First-principles data

We ran HSE06 on a vacancy of Al next to interstitial H in wurtzite AlN (space group P63mc) (charge +1, spin 3/2, about Cs symmetry, nucleus: Al with 4 N at 1.87 to 1.89 Å, 1.89 Å from the atom with the most spin, mean of 2 alike) (remark: a state with opposed spins is lower; the ground state is unsure; the isotropic part lacks core polarization) and found that its isotropic ²⁷Al hyperfine coupling a is -9.65 MHz and its axial ²⁷Al hyperfine coupling b (A∥ = a + 2b) is 0.30 MHz.
When H_i-Ge_Al in alpha-aluminum oxide (space group R-3c) (charge +1, spin 1/2, about C1 symmetry, nucleus: Al with 6 O at 1.83 to 1.99 Å, 3.45 Å from the atom with the most spin) is calculated with DD-PBE0 on HSE06 geometries (remark: this charge is never the stable one; the isotropic part lacks core polarization), the isotropic ²⁷Al hyperfine coupling a is 11.6 MHz and the axial ²⁷Al hyperfine coupling b (A∥ = a + 2b) is 1.35 MHz.
When Al_Sn in cassiterite (stannic oxide) (charge 0, spin 1/2, about C2v symmetry, nucleus: Al with 6 O at 1.85 to 2.12 Å, part of the defect, 2.12 Å from the atom with the most spin) is calculated with HSE06 (remark: the isotropic part lacks core polarization), the isotropic ²⁷Al hyperfine coupling a is -11.5 MHz and the axial ²⁷Al hyperfine coupling b (A∥ = a + 2b) is 0.91 MHz.
When N_O-Al_Si in α-quartz silicon dioxide (space group P3_221) (charge +1, spin 1/2, about C1 symmetry, nucleus: Al with 3 O at 1.66 to 1.95 Å and 1 N at 1.92 Å, part of the defect, 1.92 Å from the atom with the most spin) is calculated with PBEsol on HSE06 geometries (remark: the isotropic part lacks core polarization), the isotropic ²⁷Al hyperfine coupling a is -23.5 MHz and the axial ²⁷Al hyperfine coupling b (A∥ = a + 2b) is 1.36 MHz.